Simulation summary

orthorhombic CSe2 (space group Pbcn, no. 60) by HSE06+D3 -> energy difference ΔE with respect to the P42/mnm phase -5.77 meV/atom